First-principles data

When trigonal Cu2AlInO4 in P3m1 ((1,1) superlattice) is calculated with PBE, the magnetic moment is 0.08 μB per atom.
We ran HSE03 on an atomically thin sheet of cadmium chloride (2L, θ = 180°, Cl atop Cl) and found that its theoretical band gap is 4.98 eV.
We ran PBEsol on an atomically thin sheet of CdSiSeTe2 (remark: doubtful) and found that its work function is 4.48 eV.
We ran PBE+D3+SOC on an atomically thin sheet of ordered GaSe0.5S0.5 (bilayer, 180° twist, S above a hollow site) (remark: doubtful) and found that its electron affinity is 3.73 eV.
When monoclinic Ge4SSeTe2 in Pm is calculated with rev-vdW-DF2, the hole mass (harmonic mean over directions) is 0.204 m_e.
We ran PBE on AlBNAs in P3m1 and found that its elastic constant C33 is 330.2 GPa, its elastic constant C44 is 69.78 GPa and its highest zone-centre vibration of the computed cell is 829.9 cm⁻¹.
When monoclinic Ga4PAsBiSb in Cm ((1,1) superlattice) is calculated with r²SCAN, the density of states within about 0.4 eV of the Fermi level is 0.058 states/eV per atom.
We ran r2SCAN+SOC on rhombohedral ordered Hf0.5Zr0.5H2 in R-3m and found that its density of states within about 0.4 eV of the Fermi level is 0.255 states/eV per atom.
We ran PBEsol on trigonal YAlN2 in P3m1 and found that its elastic constant C33 is 203.3 GPa, its elastic constant C44 is 35.18 GPa and its highest zone-centre vibration of the computed cell is 702.8 cm⁻¹.
When orthorhombic ordered InI0.5Br0.5 in Amm2 ((1,1) superlattice) is calculated with PET-OMat-S+D3(BJ) (machine-learned potential), the volume is 33.8 Å³ per atom.
We ran PBEsol0 on sinoite (disilicon dinitride oxide) and found that its theoretical band gap is 7.05 eV.
When anatase hafnia is calculated with PBEsol, the elastic constant C44 is 25.03 GPa.